Computed values

tetragonal NiPt$_{2}$CoFe$_{6}$ [P4mm, no. 99], at 5 GPa by TM => calculated electronic band gap 0.0 eV
monoclinic ordered Ta$_{0.5}$Nb$_{0.5}$N [Cm, no. 8], at 12 GPa by GGA-PBEsol => calculated electronic band gap 0.0 eV
ZrRu6Si5 [Cmmm] by HSE06 => calculated electronic band gap 0.0 eV
monoclinic Cd$_{2}$AgCu$_{3}$Si$_{2}$Se$_{4}$Te$_{4}$ [C2, no. 5], on the lattice of Cu3AgCd2Si2S4Te4 by r²SCAN => calculated electronic band gap 0.7 eV